Calculated properties

When SrMg₂Au (Cmcm, no. 63) is calculated with r²SCAN, the D_calc is 5.28 g/cm3, the energy above the lowest-energy combination of other phases is -10 meV/atom, the cohesive energy is 2.66 eV/atom and the density of states at the Fermi level is 0.51 per eV per atom.

We ran r²SCAN+rVV10 on CsNdHgSe₃ (Cmcm, no. 63) (remark: 4f moments left out) and found that its total magnetic moment per atom is 0.00 Bohr magnetons per atom.

We ran r²SCAN on Fe₅Al₄Si (C2/m, no. 12) and found that its average volume per atom is 11.9 Å^3/atom.

When Y₄Pd₃Ga (Pmm2, no. 25) is calculated with r²SCAN, the E_f is -0.86 eV/atom.

We ran r²SCAN on Ba₂GeSe (Cmcm, no. 63) and found that its phonon MFP at 50% of cumulative κ_L at room temperature from the Boltzmann transport equation with r2SCAN is 25.6 nm and its four-phonon (4ph) share of scattering among the phonons responsible for heat transport at room temperature from the Peierls–Boltzmann equation in r2SCAN is 9.7 %.

We ran r²SCAN on hcp Co and found that its D_calc is 9.23 g/cm3, its energy above the lowest-energy combination of other phases is 42 meV/atom, its cohesive energy is 4.67 eV/atom and its density of states at the Fermi level is 0.79 per eV per atom. In experiments on it, the density is 8.9 g/cm³ (α, hcp, 293 K) and the cohesive energy is 439 kJ/mol, or 4.55 eV per atom (enthalpy of atomisation).

When Lu₂Se₂S (Immm, no. 71) is calculated with r²SCAN's bands fitted to HSE06's (with spin-orbit coupling), the band-gap energy of the bands employed, from HSE06 with spin-orbit coupling (SOC) is 1.48 eV.

When LiNiAsO₄ (Imma, no. 74) is calculated with r²SCAN+U, the bulk modulus B is 148 GPa.

We ran r²SCAN+rVV10 on Fe₂Si (P3̄m1, no. 164) and found that its D_calc is 7.38 g/cm3, its energy above the lowest-energy combination of other phases is 20 meV/atom, its cohesive energy is 5.12 eV/atom and its density of states at the Fermi level is 0.26 per eV per atom. Experiment gives Fe2Si (phase not stated) a density of 7 g/cm³.

When spinel Hf₃N₄ is calculated with r²SCAN, the a-axis lattice thermal conductivity at room temperature (r2SCAN, phonon BTE) is 12.19 W m-1 K-1, the lattice contribution to the thermal conductivity along b at room temperature (Boltzmann transport, r2SCAN meta-GGA) is 12.19 W m-1 K-1, the lattice thermal conductivity along [001] at room temperature obtained by solving the BTE with r2SCAN force constants is 12.19 W m-1 K-1, the phonon MFP at 50% of cumulative κ_L at room temperature from the Boltzmann transport equation with r2SCAN is 80.5 nm, the r2SCAN-BTE orientationally averaged lattice thermal conductivity at room temperature in the isotopically pure limit is 12.29 W m-1 K-1 and the four-phonon (4ph) share of scattering among the phonons responsible for heat transport at room temperature from the Peierls–Boltzmann equation in r2SCAN is 5.8 %.

When Hf₂AuAl₃ (R3̄m, no. 166) is calculated with r²SCAN, the average volume per atom is 17.2 Å^3/atom.

When MgSnAs₂ (P4̄m2, no. 115) is calculated with r²SCAN+rVV10, the E_f is -0.38 eV/atom.

When α-Bi2O3 (P21/c) (element: O, hole: whole) is calculated with r²SCAN, with a whole hole, the first inflection point of the O K-edge with a full core hole is 530.7 eV, the position of the first O K-edge XANES peak (full core hole) is 532.6 eV, the σ_abs at the first O K-edge XAS peak (FCH) is 1.200 Mb and the energy of the strongest O K-edge peak (full core hole) is 532.6 eV.

When the (010) surface plane of CaGeSe₂ (Pm, no. 6) is calculated with r²SCAN+rVV10, the E_surf is 0.61 J m⁻².

We ran r²SCAN on Mg2Rh5SiB2 (P4/mbm) and found that its average volume per atom is 12.4 Å^3/atom.

We ran Boltzmann equation in the hybrid HSE06 on BaGd2S4 (Pnma) and found that its proportion of lattice thermal conductivity due to interband phonon tunnelling at room temperature (Boltzmann transport, HSE06) is 6.64 % and its mean relative phonon linewidth at room temperature (BTE, HSE06) is 2.08 %.

When SrPtCd (Pnma, no. 62) is calculated with r²SCAN, the root-mean-square Fermi speed ⟨v_F²⟩^(1/2) is 6.55 10⁵ m/s, the ω_p,a is 3.77 eV, the plasma frequency along the b axis is 4.29 eV and the unscreened plasma frequency along c is 3.87 eV.

We ran GGA-PBEsol on KCu₄Se₃ (P4/mmm, no. 123) and found that its D_calc is 5.87 g/cm3, its energy above the lowest-energy combination of other phases is 19 meV/atom and its density of states at the Fermi level is 0.35 per eV per atom.

When the (001) surface plane of ZrSeS₂ (P2₁/m, no. 11) is calculated with r²SCAN+rVV10, the E_surf is 0.16 J m⁻².

We ran r²SCAN on the (001) surface plane of SmMg₂Ga₄ (Immm, no. 71) and found that its work function Φ is 3.79 eV.

When the (100) surface plane of Pd₃AgBi (P2₁/m, no. 11) is calculated with r²SCAN+rVV10, the E_surf is 1.30 J m⁻².

When Ag₂InAlSe₄ (I4̄, no. 82) is calculated with strained cells' stresses (r²SCAN), the longitudinal elastic stiffness given to AMSET is 75 GPa.

We ran r²SCAN on chalcopyrite CuGaS₂ (I4̄2d, no. 122) and found that its total magnetic moment per atom is 0.00 Bohr magnetons per atom.

When Cd₂GeSiAs₄ (I4̄, no. 82) is calculated with r²SCAN, the average volume per atom is 24.6 Å^3/atom.

When HgSnS₃ (P2₁/m, no. 11) is calculated with r²SCAN+rVV10, the phonon MFP at 50% of cumulative κ_L at room temperature from the Boltzmann transport equation with r2SCAN is 8.8 nm and the four-phonon (4ph) share of scattering among the phonons responsible for heat transport at room temperature from the Peierls–Boltzmann equation in r2SCAN is 18.5 %.

When Sr2Ni10H (Cmmm) is calculated with r²SCAN, the G is 61 GPa and the modulus of elasticity is 157 GPa.

When La₄Ti₃O₁₂ (R3̄, no. 148) is calculated with r²SCAN, the low-frequency dielectric constant is 58.5.

We ran r²SCAN on FeZn (P4/mmm, no. 123) and found that its D_calc is 8.04 g/cm3, its energy above the lowest-energy combination of other phases is 10 meV/atom, its cohesive energy is 3.08 eV/atom and its density of states at the Fermi level is 0.40 per eV per atom.

When mullite-type YMn₂O₅ is calculated with r²SCAN, the E_f is -2.73 eV/atom.

We ran HSE06 on AgInGeSe₄ (I4̄, no. 82) and found that its total magnetic moment per atom is 0.00 Bohr magnetons per atom.

When Ho₂Pt (Pnma, no. 62) is calculated with r²SCAN, the G is 26 GPa and the modulus of elasticity is 70 GPa.

When Ba₄Pd₅PtP₆ (Immm, no. 71) is calculated with r²SCAN, the bulk modulus B is 92 GPa.